DFT results

formula; space group; theory; result
Ta6Cr7; R-3m; r²SCAN; avg. Im ε_inter for λ from 800 to 2500 nm 45
C8H8FNO; Cc; r2SCAN+rVV10; "band-gap shift per unit pressure -172 meV/GPa; calculated change in band gap per unit volumetric strain 2.09 eV; bulk modulus 12.1 GPa"
Nb1 Ru4 Sn3; #139; r²SCAN; "saturation magnetic polarisation J_s 0.082 T; spin polarization at the Fermi level 78 %"
Nd2 Ni1 O4; #139; r2SCAN+U; energy offset ΔE to the next same-spin valence band 0.68 eV